8-formula-unit BaZrO3 perovskite supercell with 4 Sn substituted for Zr, single quasi-random supercell, zero stress
functional: HSE06 on r2SCAN+rVV10 geometries
remark: not checked against measurements
energy relative to 0.5 perovskite BaZrO3 + 0.5 perovskite BaSnO3: -62.9 meV per formula unit